Computed values

At the SevenNet-0 (machine-learned potential) level, bismuth incorporated on the platinum sublattice (Bi$_\text{Pt}$) (site 1 of 2) in VPt$_{3}$S$_{8}$ (P$\bar{3}$m1) (substituted fraction x = 1/9) (remark: doubtful: it includes the strain energy of another functional's geometry) shows a substitution energy E$_{sub}$ of 0.7 eV.